DFT results

- ScRhIrSi2 [I-4m2]: r2SCAN abs. cross section per particle volume (small sphere in water, 400–700 nm) 18 μm²/μm³, abs. cross section per particle volume (small sphere in water, 700–1350 nm) 5.1 μm²/μm³
- Pt4B [R-3m]: r2SCAN (remark: metallic, and in good metals electrons carry most of the heat) B/G 4.57, longitudinal speed of sound 4.12 km/s, S-wave velocity V_S 1.70 km/s, average acoustic velocity 1.92 km/s, θ_D 236 K, glass limit of κ_lat 0.71 W/(m K)
- Sr3CaMnO6 [R-3c]: r2SCAN+U average Bader charge of Sr 1.58 e, average Bader charge of Ca 1.50 e, average Bader charge of Mn 1.92 e, average Bader charge of O -1.36 e
- NaIrF6 [R-3]: r2SCAN minimum Ir–F interatomic distance 1.89 Å, minimum Na–F interatomic distance 2.28 Å
- YMg3Pt12 [P4/mmm]: r2SCAN D(E_F) with spin-orbit interaction 0.94 per eV per atom, E_coh (SOC) 5.13 eV per atom
- Sr3IrIn3 [C2/m]: r2SCAN 5d-projected electron count per Ir site in the occupied bands 8.4, barycentre of the filled part of the Ir 5d band referenced to the Fermi energy -1.96 eV, 5s-projected electron count per In site in the occupied bands 1.5, barycentre of the filled part of the In 5s band referenced to the Fermi energy -5.36 eV, 5p-projected electron count per In site in the occupied bands 2.6, barycentre of the filled part of the In 5p band referenced to the Fermi energy -1.74 eV
- TlCl4 [C2/m]: r2SCAN+rVV10 shifted to the HSE06 gap direct absorption edge (α = 1 μm⁻¹) 3.18 eV, theoretical absorption onset energy minus bandgap 0.19 eV, direct absorption edge (α = 10 μm⁻¹) 3.37 eV, direct contribution to the absorption coefficient at 589 nm 0.00 per μm, ideal PCE at 0.5 μm absorber thickness (direct transitions only) 1.9 %
- germanium disulfide [P42/nmc]: r2SCAN + spin-orbit coupling spin splitting ΔE_VB 0.00 meV, linear-in-k valence-band spin-splitting parameter 0.00 eV Å, spin splitting Δ_CB 0.00 meV, spin-splitting strength α in the conduction band 0.00 eV Å
- ScMg2In [P4/mmm]: r2SCAN ΔE_f -0.30 eV per atom
- CsK2Sn2Cl7 [Imm2]: r2SCAN+rVV10 5p-projected electron count per Cs site in the occupied bands 6.0, centroid of the occupied Cs 5p PDOS (E_VBM = 0) -7.80 eV, 3p-projected electron count per K site in the occupied bands 6.0, centroid of the occupied K 3p PDOS (E_VBM = 0) -12.80 eV, 5s-projected electron count per Sn site in the occupied bands 1.9, centroid of the occupied Sn 5s PDOS (E_VBM = 0) -5.08 eV
- C12H12CoS [C2]: HSE06 theoretical bandgap energy 2.18 eV
- IrAgB [Fdd2]: r2SCAN imaginary part of the interband dielectric function at 0.5 eV 53, imaginary part of the interband dielectric function at 0.75 eV 27, imaginary part of the interband dielectric function at 1 eV 20, imaginary part of the interband dielectric function at 1.25 eV 18, imaginary part of the interband dielectric function at 1.5 eV 15, imaginary part of the interband dielectric function at 2 eV 19